Computed values

RPBE on r2SCAN+rVV10 geometries gives single Zr atom on freestanding pristine monolayer SnS2 in the 1T phase (remark: not checked against measurements; assumes that the spin changes freely) a trans-sheet penetration energy barrier measured from the deepest adsorption or binding site of 3.66 eV. HSE06 on r2SCAN geometries gives an H atom (neighbours In at 1.78 Å (which has 5 O), In at 1.94 Å (5 O); nearest O at 2.41 and 2.43 Å) at interstitial H (charge -1; as H on metal; nearest metals In at 1.8 Å, In at 2.0 Å, In at 2.9 Å, Zn at 3.0 Å and Zn at 3.0 Å) in In-Ga-Zn oxide (amorphous, 1:1:2 metal atomic ratio) (remark: such values missed their lab check, which had only other elements; a learned potential made the glass; usually not the lowest form at this charge; includes a lasting rearrangement of the glass) a quadrupolar coupling C_Q(²H) of 0.084 MHz and a quadrupolar asymmetry parameter η_Q of 0.01. DD-PBE0 + transition-state theory with r2SCAN prefactors gives H_i in a-In-Zn-O (In:Zn = 1:5) (150-atom sample no. 6) (remark: a learned potential made the glass; the activation energy is too high, to judge by measurements; the highest saddle's energy is only estimated) a log D (base 10, D in cm²/s) for the +1 charge state at 100 °C of -14.4, a log D (base 10, D in cm²/s) for the +1 charge state at 200 °C of -11.8, a log D (base 10, D in cm²/s) for the +1 charge state at 300 °C of -10.1 and a log D (base 10, D in cm²/s) for the +1 charge state at 400 °C of -8.9. r2SCAN gives W-site K in amorphous W2N (mean over sites) (remark: not checked against measurements; a learned potential made the glass; only 1 site gave a value; sites were chosen for an easy hop of the host's atom) a binding energy of the solute–V_W pair at neighbouring sites (positive = bound) of 1.67 eV. LAK on r2SCAN geometries predicts that an In atom (neighbours O at 2.09, 2.11, 2.16, 2.17 and 2.58 Å; nearest metal In at 2.90 Å; 3.7 Å from the defect) at an O vacancy holding one H (charge 0; as H on metal; the missing O was bonded to 2 In and 2 Ga; nearest metals Ga at 2.0 Å, In at 2.3 Å, Ga at 2.4 Å, In at 2.4 Å and Ga at 3.4 Å) in a-In-Ga-O (cation ratio In:Ga = 3:1) (remark: not checked against measurements; a learned potential made the glass; it may ionize in a larger cell; the isotropic part lacks core polarization; this form is never the stable one in HSE06) has an isotropic hyperfine constant A_iso of ¹¹⁵In of 1236 MHz, a principal ¹¹⁵In hyperfine coupling constant of least magnitude of 1178 MHz, an A_mid(¹¹⁵In) (hyperfine principal value of intermediate magnitude) of 1181 MHz and a principal ¹¹⁵In hyperfine coupling constant of greatest magnitude of 1350 MHz. LAK on r2SCAN geometries predicts that a Ga atom (bonded to 5 O; 3.89 Å from the defect) at interstitial H (charge -1; as H on metal; nearest metals Ga at 1.7 Å, In at 2.3 Å, Ga at 2.5 Å, Ga at 2.6 Å and Zn at 3.1 Å) in amorphous InGaZnO4 cooled from the melt at 270 K/ps (remark: such values missed their lab check; a learned potential made the glass; usually not the lowest form at this charge) has a ⁷¹Ga quadrupole coupling C_Q (eQV_zz/h) of -11.5 MHz. a mean-field microkinetic model on optB88-vdW//rev-vdW-DF2 (worse than guessing on published processes) predicts that Ru growth on the Ru(10-15) surface by thermal ALD with Ru(acac)3/O3/H2 cycles (doses: 10 Pa for 2 s then 100 Pa for 10 s then 100 Pa for 10 s, with 5 s purges, acac: acetylacetonate) (remark: this model missed its lab check; every site acts as a step edge in the model; the precursor already loosens a ligand as it lands; the model has no sink for the precursor's carbon, so any that stays limits growth) has an ALD window start temperature (temperature scan 50 to 400 °C) of 175 °C. r2SCAN+rVV10//rev-vdW-DF2 predicts that an adsorbed CN layer on the Si-terminated (210) surface of HfSi (lattice constants b < c < a) (1.07 nm² cell) (remark: not checked against measurements; the surface itself rearranges; at best metastable in rev-vdW-DF2; may be far too high, as forms that rebuild the surface were set aside) has an average formation energy ΔE_form per adsorbed species at 11.2 adsorbates/nm², with gaseous CH4, NH3 and H2 as references of 3.08 eV. r2SCAN predicts that an O atom (bonded to 3 In and 1 Ga; 3.26 Å from the defect) at an O vacancy holding one H (charge +1; as H on metal; the missing O was bonded to 2 In and 2 Zn; nearest metals In at 2.0 Å, Zn at 2.2 Å, In at 2.3 Å, Zn at 2.6 Å and In at 3.4 Å) in In-Ga-Zn oxide (amorphous, 4:2:3 metal atomic ratio) (remark: not checked against measurements; a learned potential made the glass; without the cell's charged background, about 0.2 eV higher per unit of positive charge; with the core hole its sign may differ) has an initial-state contribution to the O 1s binding energy shift from the average over O atoms in the defect-free film of 0.38 eV and a defect-induced initial-state shift in the O 1s binding energy of the same atom of 0.01 eV. DD-PBE0 on HSE06 geometries predicts that the (F_{O}–F_{O}) defect complex in α-quartz SiO2 [P3221, #154] (charge +1, spin 1/2, about C1 symmetry, nucleus: Si with 2 O at 1.58 Å and 2 F at 1.59 to 1.86 Å, 2.84 Å from the atom with the most spin) (remark: this charge is never the stable one; the isotropic part lacks core polarization) has an A_iso(²⁹Si) of -125 MHz and an anisotropic ²⁹Si hyperfine constant b (A∥ = a + 2b) of -14.3 MHz. HSE06 gives Se interstitial within a freestanding 2H-MoSe2 monolayer a most stable charge state for E_F at midgap of 0.00 e, an upper limit of the stable charge-state range of 1 e and a lower limit of the stable charge-state range of -1 e. r2SCAN+rVV10//rev-vdW-DF2 predicts that the reaction Ru(PF3)* → Ru* + PF3* on Ru/Si-terminated CsCl-type RuSi(110) (remark: the same calculation in rev-vdW-DF2 missed its lab check; the saddle has no imaginary mode on a rigid slab; the surface itself rearranges; an earlier saddle may be higher) has an activation energy from the adsorbed reactant of 0.88 eV. r2SCAN predicts that Pb on Mg's site in MgO [Fm-3m] has a d_NN(Pb–O) at q = +2 of 2.13 angstrom and a Pb dopant offset from the lattice site at q = +2 of 0.00 angstrom. ωB97M-V//ωB97X-D3(BJ) gives the dissociative attachment process e + GeH2(CF3) → H + GeH(CF3)⁻ in the gas phase (remark: not checked against measurements) a thermochemical threshold at 0 K of 0.56 eV. r2SCAN+rVV10 predicts that the ligand transfer F* + SiCl2(CH3)2 → Cl* + SiFCl(CH3)2, which hands Cl to a top Zr atom (originally bonded to 6 F) on β-ZrF4(100) (1.54 nm² cell) (remark: this method missed its lab check on barriers) has an E(TS) − E(adsorbed state) of 1.05 eV, an energy of the transition state relative to the isolated reactants of 0.16 eV, a reverse activation energy from the adsorbed products of 1.06 eV and a maximum energy climb along the path through desorption, from any state to a later one of 1.05 eV. a collision-limit estimate on PBE0-D3(BJ) predicts that the gas-phase reaction [GaH2F]2 → 2 GaH2F (remark: not checked against measurements) has an upper limit of log10 k∞ (k∞ in s⁻¹) at 200 °C of 1.4, an upper limit of log10 k∞ (k∞ in s⁻¹) at 300 °C of 4.3 and an upper limit of log10 k∞ (k∞ in s⁻¹) at 400 °C of 6.3. ωB97M(2) with measured sublimation enthalpies and rev-vdW-DF2's formation energy of the solid gives the reaction 2 Al(CH3CH(CH2)CH3)3(g) + NiCp(NO)(g) → NiAl(s) + AlCp(g) + 6 CH3C(CH2)CH3(g) + 3 H2(g) + NO(g) (remark: the same calculation in ωB97M-V missed its lab check) a ΔH_r at 298 K of 4.64 eV. DD-r2SCAN predicts that Ru_{i} in 4H-SiC (in its lowest form at each charge) (remark: not checked against measurements) has a lowest principal value of the force dipole tensor at defect charge q = -1, Fermi level at the top of the valence band (positive when it dilates the crystal) of 22.8 eV, an intermediate principal double-force moment of the defect (elastic dipole, positive = expansive), charge -1, Fermi level at the top of the valence band of 25.1 eV and a largest principal elastic dipole component, q = -1, Fermi level referenced to and set at the VBM (positive sign for lattice dilation) of 32.7 eV. r2SCAN+rVV10 gives an unsupported (100) nanosheet comprising 8 cationic layers of t-HfO2 (P42/nmc) (indexed on a 3.6 × 3.6 × 5.2 Å cell, at -3% biaxial strain, bare) (remark: not checked against measurements; the film left that phase as it relaxed, and what it became depends on the search; the k-mesh can miss a band edge) a mean ionization potential (IP) of the top and bottom surfaces of 6.07 eV, an electron affinity χ (two-surface average) of 2.20 eV and a computed VBM–CBM gap (counting any surface states) of 3.87 eV. optB88-vdW//rev-vdW-DF2 gives SiH3N(CH3)2/CoSi(100) with mixed Co/Si termination (remark: the same calculation in rev-vdW-DF2 missed its lab check; some starts fell apart, so it may be short-lived) a binding energy to the surface (negative if bound) of -1.97 eV and a reaction energy of formation from gaseous CH4, NH3, SiH4 and H2 of -0.39 eV. ωB97M-V without VV10//ωB97X-D3(BJ) gives gaseous B2H6 (name: diborane) a μ_tot of 0.00 D. CCSD(T)//ωB97X-D3(BJ) gives the gas-phase dissociative electron attachment e⁻ + CHBrI2 → CHI2⁻ + Br (remark: not checked against measurements) a thermochemical threshold at 0 K of 0.52 eV. r2SCAN+rVV10 predicts that the reaction [C5H7O2]* + Mo(PhEt)2 → [C5H7O2]Mo(PhEt)* + PhEt (Mo(PhEt)2 = bis(ethylbenzene)molybdenum) at a full inhibitor layer of acetylacetone (enol) (bound by Hacac → C5H7O2* + ½ H2; 3.3 per nm²) on clean molybdenum (110) surface (1.54 nm² cell) (remark: not checked against measurements; from a constrained structure, not a true saddle; the true top may be higher) has an apparent barrier (transition state vs. separated reactants) of 0.95 eV and a surface reaction barrier starting from the adsorbed state of 1.70 eV. B2GP-PLYP-D3(BJ)//ωB97X-D3(BJ) gives the gas-phase dissociative electron attachment e⁻ + GaHI2 → GaI2 + H⁻ (remark: not checked against measurements) a thermochemical threshold at 0 K of 2.43 eV. rev-vdW-DF2 predicts that CH2CC adsorbed on Ni-terminated δ-Ni2Si(100) (axes b < a < c) (remark: this method missed its lab check) has an E_form using CH4 gas and H2 gas as references of 4.29 eV. ωB97X-D3(BJ) gives gaseous Mo(allyl) (name: (allyl)molybdenum) a zero-point energy correction of 1.874 eV. a mean-field microkinetic model on r2SCAN+rVV10//rev-vdW-DF2 (worse than guessing on published processes) predicts that thermal ALD of RuAl on Al-terminated RuAl(100) from Ru(acac)3, then Al(N(CH3)2)3, then H2 (doses: 10 Pa for 2 s then 100 Pa for 10 s then 100 Pa for 10 s, with 5 s purges, acac: acetylacetonate) (remark: this model missed its lab check; the model has no sink for the precursor's carbon, so any that stays limits growth; saturation is unsure, as dense layers rebuild the surface; no growth of RuAl, with solid C favoured; that may be false, as this functional puts deposition too far uphill; not yet steady) has a net growth per cycle (GPC) of Al at 100 °C of 0.00 atoms/nm², a net growth per cycle (GPC) of Ru at 100 °C of 0.0071 atoms/nm², a net growth per cycle (GPC) of Al at 200 °C of 0.00 atoms/nm² and a net growth per cycle (GPC) of Ru at 200 °C of 0.00 atoms/nm². HSE06 predicts that V_O defect in amorphous Ga-Zn oxide, Ga/Zn = 1/1 (remark: a learned potential made the glass; not checked against measurements) has a sample-to-sample σ of the long-range E_m referenced to the deepest site, q = +2 of 0.22 eV. r2SCAN ΔSCF on r2SCAN+rVV10 geometries predicts that a C atom (in CH3S; bonded to 3 H and S; one of 2 alike) of reacted Me2S2 (split into 2 × CH3S (on Cu)) on adsorbate-free Cu(111) (coverage 1.14 per nm²) (remark: not checked against measurements; other products may be lower) has a core-level C 1s binding-energy shift (relative to C bonded to 3 H and S in gaseous Me2S2, after adding the adsorbate-free surface's work function) of -1.71 eV, an initial-state part of the C 1s shift (relative to C bonded to 3 H and S in gaseous Me2S2, after adding the adsorbate-free surface's work function) of 0.71 eV and a final-state (screening) part of the C 1s shift (relative to C bonded to 3 H and S in gaseous Me2S2, after adding the adsorbate-free surface's work function) of -2.42 eV. r2SCAN + harmonic transition-state theory predicts that H hopping between interstitial positions in V2N [P-31m, #162] (no tunneling, direction unspecified) (remark: not checked against measurements; reaching this path from the most stable site may cost more) has a diffusion isotope effect D_D/D_H (T = 100 °C) of 1.33, a diffusion isotope effect D_D/D_H (T = 400 °C) of 0.94 and a diffusion isotope effect D_D/D_H (T = 800 °C) of 0.80. r2SCAN-D4/SMD//B3LYP-D4 predicts that the aqueous reaction with reactants Cl2 and GeH2(GeH3)2 and products GeH2Cl(GeH3) and GeH3Cl (undissociated molecules at 1 mol/L in pure water, no explicit solvent) (remark: checked against only a few measurements) has a Gibbs free energy of reaction at 25 °C of -300.2 kJ/mol. ωB97M-V//ωB97X-D3(BJ) predicts that anion dissociation (SiF2ClBr⁻ → SiF2Br + Cl⁻, gas phase) (remark: not checked against measurements) has a D(0 K) of 2.02 eV.